Formula & Case & Method & Remark & Result \\
\hline
interstitial Ga near the a-SiO$_{2}$/a-InGaZnO$_{4}$ interface (model 2) & depth 0.9 Å in amorphous InGaZnO$_{4}$ measured from interface 2, bonds to 5 O in the +3 charge state and to 3 O and 1 Si in the +1 state & DFT-HSE06 & one site in one model; one charge is only metastable; not converged with the cell's size; an unsure charge correction; its depth differs with its charge; this method missed its lab check & +3/+2 trap level above the valence band edge of amorphous InGaZnO$_{4}$ 4.79 eV; depth of the (+3/+2) defect level below the conduction band edge of amorphous InGaZnO$_{4}$ -2.16 eV; +3/+2 trap level above the valence band edge of amorphous SiO$_{2}$ 5.52 eV; depth of the (+3/+2) defect level below the conduction band edge of amorphous SiO$_{2}$ 1.95 eV \\
non-crystalline In–Ga–Zn oxide with [In]:[Ga]:[Zn] = 3:1:1 & O atom (neighbours Ga at 1.86 Å (which has 4 O), In at 2.03 Å (4 O), Zn at 2.07 Å (4 O); 2.88 Å from the defect) at an O vacancy (charge +2; the missing O was bonded to 4 In; nearest metals In at 2.2 Å, In at 2.5 Å, In at 2.6 Å, In at 2.7 Å and In at 3.1 Å) & LAK on r²SCAN geometries & such values missed their lab check; a learned potential made the glass & ¹⁷O quadrupole coupling C_Q (eQV_zz/h) 4.11 MHz; electric field gradient asymmetry parameter 0.76 \\